Calculated properties

| Formula | Case | Method | Remark | Result |
|---|---|---|---|---|
| a bilayer of GaSe-type In2SSe (Se-In-In-S from the bottom) on GaSe-type In2SSe (S-In-In-Se from the bottom) with its upper layer shifted 1/6 of the cell's long diagonal from AbbA AccA stacking | sites lettered from the bottom, anions in capitals, AbbA BaaB is at 1/3 | r2SCAN+rVV10 | not checked against measurements | energy relative to AbbA BaaB stacking 49.21 meV per unit cell; interlayer spacing between the facing atomic planes 3.553 Å |
| elementary step *Al(CH3)2 + *MoO2I2 → *Al(CH3)2I + *MoO2I on the Mo(111) surface | - | RPBE//rev-vdW-DF2 | a bond is so stretched that an adsorbate may be little more than its pieces; the barrier may be far too high, as the path may not begin at the reactant's lowest pose; the path's real top is probably higher; only an estimate, as no saddle converged | activation barrier from the separately adsorbed reactants 1.69 eV |